DFT-PBEsol gives Au2GaSb [R3m] a lattice parameter a of 3.890 Å, a lattice parameter c of 19.12 Å, a ρ of 11.64 g/cm^3 and a ⟨dNN⟩ of 2.695 Å.
DFT (r2SCAN) predicts that In7Sn2 [P-31m] has a lattice parameter a of 5.859 Å, a lattice parameter c of 8.028 Å, a ρ of 7.243 g/cm^3, a ⟨dNN⟩ of 3.309 Å and a mean bond length at the Sn site for 12-fold coordination of 3.346 Å.
DFT (r2SCAN) predicts that HfMgPtZn [F-43m] has a lattice parameter a of 6.463 Å, a ρ of 11.40 g/cm^3, a ⟨dNN⟩ of 2.799 Å, a d_min(Hf–first shell) of 2.799 Å and a largest Hf–ligand distance in the first coordination shell of 2.799 Å.
DFT (r2SCAN) gives HfO8PbZr2 [I-42m] (under 2.5 GPa) a lattice parameter a of 5.119 Å, a lattice parameter c of 10.55 Å, a ρ of 8.362 g/cm^3, a ⟨dNN⟩ of 2.077 Å, a d_min(O–first shell) of 2.074 Å and a largest O–ligand distance in the first coordination shell of 2.103 Å.
DFT (r2SCAN) gives Ag2AlInPd2Zr2 [P-4m2] a lattice parameter a of 4.616 Å, a lattice parameter c of 6.700 Å, a ρ of 8.758 g/cm^3 and a ⟨dNN⟩ of 2.817 Å.
DFT (r2SCAN) predicts that α-CW (+2.4% axial strain in the [0001] direction) has a lattice parameter a of 2.900 Å, a lattice parameter c of 2.904 Å, a ρ of 15.37 g/cm^3, a ⟨dNN⟩ of 2.216 Å, a d_min(W–first shell) of 2.216 Å and a largest W–ligand distance in the first coordination shell of 2.216 Å. In the lab, unstrained CW (P-6m2) shows a density of 15.7 g/cm³ (pore-free). In the lab, unstrained CW (hexagonal, P-6m2) shows a = 2.907, c = 2.837 Å.
DFT (r2SCAN) predicts that CdZn3S4 [R3m] (at 1.5 GPa) has a lattice parameter a of 3.852 Å, a lattice parameter c of 38.34 Å, a ρ of 4.416 g/cm^3, a ⟨dNN⟩ of 2.340 Å, a d_min(S–first shell) of 2.307 Å and a largest S–ligand distance in the first coordination shell of 2.509 Å.
DFT-PBEsol predicts that GePbS3SeSn2 [Pm] has a lattice parameter a of 7.090 Å, a cell length b of 4.030 Å, a lattice parameter c of 7.159 Å, a ρ of 5.921 g/cm^3, a ⟨dNN⟩ of 2.705 Å and a lattice parameter β (conventional cell) of 108.3 degrees.